Q: What does r2SCAN+rVV10 give for a substrate-free ZrO2 film with a thickness of 4 cation layers, cut parallel to the (001) plane of the polar Pca21 crystal (P_s along c, 1×2 surface mesh, O²⁻ added to and removed from the positive and negative faces respectively, 1 each per 53 Å² cell) (remark: not checked against measurements; it may have no barrier to the lower form; only metastable)?
A: The average bond length d_avg of O coordinated to 2 metal atoms at the surface with negative polarization charge is 2.01 Å, the average Bader charge of O bonded to 2 cations at the negative polar face is -1.23 e, the average bond length d_avg of O coordinated to 3 metal atoms at the surface with negative polarization charge is 2.17 Å, the average Bader charge of O bonded to 3 cations at the negative polar face is -1.34 e, the average bond length d_avg of O coordinated to 4 metal atoms at the surface with negative polarization charge is 2.23 Å and the average Bader charge of O bonded to 4 cations at the negative polar face is -1.38 e.

Task: estimate the RPBE//rev-vdW-DF2 result for the Mo(110) surface with a cyclopentadienyl adlayer (in-plane cell area 1.75 nm²) (remark: not checked against measurements; a forced packing, past saturation).
Answer: average formation energy per adsorbate at a coverage of 4.6 nm⁻², relative to gas-phase CH4 and H2 6.73 eV